vacancy-ordered double perovskite cesium hexabromotellurate(IV) by GGA-PBEsol → min. optical phonon freq. at Γ (imag. as negative) 28.65 1/cm
SnSi6C [Pm] by PET-MAD-S 1.6 (machine-learned potential) → ΔEf 0.27 eV/atom
VCuGa2 [P4/mmm] by r²SCAN → in-plane ρ0 × λ (⊥ c) 17.99 10⁻¹⁶ Ω m², ρ0λ along c 17.17 10⁻¹⁶ Ω m²
Pb5Se4Te [C2/m] by BLYP (remark: doubtful) → harmonic mean of the directional hole effective masses 0.177 m_e